Simulation summary

- Bi4S3Te3 [C2/m], sheet, 1 layer: PBE+D3(BJ) ionization potential 5.71 eV
- Y2Sc3N5 [Immm, orthorhombic], (010) surface plane, 4.7 Å thick: DFT (PBEsol) ionization potential 3.11 eV
- Al4P2AsSb [Cm, monoclinic], (010) surface plane, 10.1 Å thick: DFT (PBE) ionization potential 5.23 eV
- HfPtSSe3 [Cm, monoclinic], 2D sheet, thickness of 2 layers: HSEsol (remark: doubtful) ionization potential 5.91 eV